- GaGeO$_3$ (P$\bar{3}$1m): r2SCAN average longitudinal optical (LO) phonon energy 73 meV
- LaCuO$_3$ (Ama2): r2SCAN average longitudinal optical (LO) phonon energy 46 meV
- TlErSe$_2$ (R$\bar{3}$m): r2SCAN+rVV10 and r2SCAN average longitudinal optical (LO) phonon energy 20 meV
- Bi$_2$Se$_3$ (P2$_1$/m): r2SCAN+rVV10 and r2SCAN average longitudinal optical (LO) phonon energy 18 meV